Calculated properties

Calculations on CH$_3$OH on Ru(10$\bar{1}$5) with 0.6 p-cymene nm⁻² preadsorbed (1.69 nm² cell, cymene: p-cymene) with r²SCAN+rVV10//rev-vdW-DF2 (remark: the same calculation in rev-vdW-DF2 missed its lab check on clean surfaces; the search may have missed a lower arrangement of the layer) yield an energy of adsorption (negative = exothermic) of -1.08 eV.

Calculations on NH$_3$ on Mo(321) with preadsorbed ethylbenzene (1.2 molecules/nm²) (1.67 nm² cell, PhEt: ethylbenzene) with optB88-vdW//rev-vdW-DF2 (remark: the same calculation in rev-vdW-DF2 missed its lab check on clean surfaces) yield an energy of adsorption (negative = exothermic) of -1.03 eV.

With RPBE//rev-vdW-DF2, we obtain for Rh(Me-amd)(CO)2 adsorbed on Rh(111) precovered with 10.2 H per nm² (1.57 nm² cell, Me-amd: N,N'-dimethylacetamidinate) (remark: the same calculation in rev-vdW-DF2 missed its lab check on clean surfaces; a ligand is bound by another atom than usual) an energy of adsorption (negative = exothermic) of -0.61 eV and a ΔΔE_ads vs. clean surface (positive = weaker binding) of 0.36 eV.

Calculations on CH3 adsorbed on Ir(111) precovered with 2.9 CH2CHCH2 per nm² (1.03 nm² cell) with rev-vdW-DF2 (remark: this method missed its lab check on clean surfaces) yield an energy of adsorption (negative = exothermic) of -2.08 eV and a ΔΔE_ads vs. clean surface (positive = weaker binding) of 0.14 eV.

Calculations on SiH3(NMe2) adsorbed on bare amorphous HfO2 (coverage 0.84 per nm², intact) with HSE06-D3//r²SCAN+rVV10 (remark: not checked against measurements; one small patch, and a learned potential made the glass) yield an adsorption energy, defined as E(adsorbate/surface) − E(surface) − E(free adsorbate) of -2.25 eV.

Calculations on CH$_2$CNH(ads) on the mixed Ni–Si termination of NiSi(010) (unit cell edges b < a < c) with rev-vdW-DF2 (remark: this method missed its lab check) yield an energy of adsorption (negative = exothermic) of -2.85 eV and a formation energy taking CH$_4$(g), NH$_3$(g) and H$_2$(g) as reference states of 1.45 eV.

Calculations on EtSH adsorbed on bare Si(111), with adatoms and rest atoms (2×2) (coverage 0.65 per nm², intact) with HSE06-D3//r²SCAN+rVV10 (remark: the same calculation in r2SCAN+rVV10 missed its lab check; at best metastable, as a reacted form is lower in r2SCAN+rVV10) yield an adsorption energy, defined as E(adsorbate/surface) − E(surface) − E(free adsorbate) of -0.92 eV.